Calculated properties

glassy ZrSiO4, reaction Si-O + H2O → Si-OH + H-O of one molecule with one Si-O bond, one scissile bond of 1.62 Å chosen for a low-energy product, 4 O around the attacked Si, 1 Si and 2 Zr around the leaving O at 90° and 171° to the scissile bond by r2SCAN+rVV10 (remark: a learned potential made the glass; other bonds change too; the attacked bond doesn't fully break) => zero-point contribution to the energy of reaction (referenced to the isolated molecule and pristine glass) 0.11 eV